DFT results

PBEsol on HSE06 bands with spin–orbit coupling gives AlBP2 (P3m1) an electron mobility at 300 K (mean over directions) of 650.7 cm²/(V s), an electron mobility at 300 K (in the basal plane) of 591.0 cm²/(V s), an electron mobility at 300 K (along c) of 770.2 cm²/(V s), a hole mobility at 300 K (mean over directions) of 300.7 cm²/(V s), a hole mobility at 300 K (in the basal plane) of 361.1 cm²/(V s) and a hole mobility at 300 K (along c) of 179.9 cm²/(V s).
DFT (PBEsol) gives Ca₃NF₃ (Pm3̄m, #221) an elastic constant C44 of 46.63 GPa, a Poisson's ratio (Hill average) of 0.220, a longitudinal speed of sound in a polycrystal of 7.260 km/s, a transverse speed of sound in a polycrystal of 4.352 km/s and an elastic Debye temperature of 575.9 K.
PET-OMAD-S (machine-learned potential) predicts that HfNb₃Mo₂N₆ (P3m1, #156) has a shear modulus (Hill average) of 149.7 GPa, a Young's modulus (Hill average) of 384.8 GPa, an elastic constant C11 of 483.1 GPa, an elastic constant C12 of 203.3 GPa, an elastic constant C13 of 205.3 GPa and an elastic constant C33 of 501.5 GPa.
PET-OMat-S (machine-learned potential) gives ordered RhNiAs₀.₅P₀.₅ (P4mm, #99) a lowest optical phonon at the zone centre (negative if imaginary) of 96.41 cm⁻¹.
r2SCAN+rVV10 gives CuHg₂GaS₄ (I4̄, #82) a calculated band gap of 0.16 eV.
DFT (PBEsol) gives FeCu5Pt2 (I4/mmm) (remark: not the ground state; doubtful: the cell and its end members may not have kept one structure) an energy of mixing from Fe3Pt and Cu3Pt in the Pm-3m structure of 35.47 meV/atom.
OFR2 predicts that ordered Mo₀.₂₅W₀.₇₅ (Immm, #71) (same cell size and shape as TaW₃) has a density of states within about 0.2 eV of the Fermi level of 0.482 states/eV per atom and a mean Fermi velocity of 7.095 10⁵ m/s.
PET-OMat-S (machine-learned potential) gives Hg2Zn6S5Se3 (P3m1) (remark: without LO-TO splitting) a highest zone-center phonon frequency of 317 cm⁻¹.